crystal	symmetry	case	method	remark	log₁₀ c_v for 50% H trapping at 100 °C (c_v in vacancies per host atom)	log₁₀ c_v for 50% H trapping at 400 °C (c_v in vacancies per host atom)	log₁₀ c_v for 50% H trapping at 800 °C (c_v in vacancies per host atom)
Au	Fm-3m	H trapped at a vacancy	r²SCAN	not checked against measurements	-4.8	-2.7	-1.6
tantalum nitride (TaN)	No. 187	V_N–H complex	r²SCAN	not checked against measurements	-9.3	-5.6	-4.0
Ir	Fm-3m	H trapped at a vacancy	r²SCAN	not checked against measurements	-12.9	-7.2	-4.6
NiAl	Pm-3m	H trapped at a vacancy of Al	r²SCAN+rVV10 on rescaled r²SCAN geometries	not checked against measurements; the lone vacancy reconstructs, with one Ni atom moved from its own site to a site of Al	-9.6	-5.4	-3.4
IrAl	No. 221	V_Al–H complex	r²SCAN+rVV10 on rescaled r²SCAN geometries	not checked against measurements; the real crystal is probably full of vacancies, unlike this ideal one	-15.2	-8.9	-6.0
molybdenum monocarbide (MoC)	No. 187	V_C–H complex	PBEsol on rescaled r²SCAN geometries	not checked against measurements	-10.6	-6.1	-4.1
tantalum diboride (TaB₂)	No. 191	V_B–H complex	PBEsol on rescaled r²SCAN geometries	not checked against measurements; the real crystal is probably full of vacancies, unlike this ideal one	-22.0	-12.4	-7.9
Mo	Im-3m	H trapped at a vacancy	r²SCAN+rVV10 on rescaled r²SCAN geometries	not checked against measurements	-16.5	-9.6	-6.4
vanadium nitride (VN)	No. 187	hydrogen trapped by the vanadium vacancy	r²SCAN	not checked against measurements	-8.3	-5.1	-3.7
vanadium disilicide (VSi₂)	No. 180	hydrogen trapped by the vanadium vacancy	r²SCAN+rVV10 on rescaled r²SCAN geometries	not checked against measurements	-7.5	-4.6	-3.2
TiAlN2	I41/amd	H trapped at a vacancy of Al	r²SCAN	not checked against measurements; the lone vacancy reconstructs, with one Ti atom moved from its own site to a site of Al	-29.0	-16.2	-10.2
Mo2C	Pbcn	H trapped at a vacancy of Mo	r²SCAN+rVV10 on rescaled r²SCAN geometries	not checked against measurements	-5.0	-2.9	-1.9
Nb2N	P-31m	H trapped at a vacancy of Nb	r²SCAN	not checked against measurements	-5.7	-3.3	-2.2
dinickel silicide (Ni₂Si)	No. 62	V_Si–H complex	r²SCAN+rVV10 on rescaled r²SCAN geometries	not checked against measurements	-16.3	-9.2	-5.9
niobium (Nb)	No. 229	H bound to a monovacancy	PBEsol on rescaled r²SCAN geometries	not checked against measurements	-6.2	-3.6	-2.5
TiSi2	Fddd	H trapped at a vacancy of Si	r²SCAN+rVV10 on rescaled r²SCAN geometries	not checked against measurements	-11.1	-6.2	-4.0
nickel monosilicide (NiSi)	No. 62	V_Si–H complex	r²SCAN	not checked against measurements	-17.6	-9.9	-6.3
palladium silicide (Pd₂Si)	No. 189	V_Pd–H complex, lowest-energy Pd site	r²SCAN+rVV10 on rescaled r²SCAN geometries	not checked against measurements	-4.9	-2.5	-1.4
tungsten mononitride (WN)	No. 221	V_W–H complex	r²SCAN	not checked against measurements	-11.9	-7.3	-5.1
dititanium nitride (Ti₂N)	No. 136	V_Ti–H complex	PBEsol on rescaled r²SCAN geometries	not checked against measurements	-5.2	-3.1	-2.2